First-principles data

Formula	Space group	Method	Result
ScMnSb	P4/nmm	r2SCAN	crystallographic density D_x 6.06 g/cm³; energy relative to competing phases 81 meV per atom; energy of cohesion 3.93 eV per atom; Fermi-level density of states 0.48 per eV per atom
Fe2UO6	P-31m	r2SCAN+U	formation energy per atom -2.40 eV per atom
LiHgAs	P63mc	r2SCAN	magnetic moment per atom 0.00 μB per atom
Li2NbReAl2	P4/nmm	r2SCAN	crystallographic density D_x 5.66 g/cm³; energy of cohesion 4.30 eV per atom; Fermi-level density of states 0.35 per eV per atom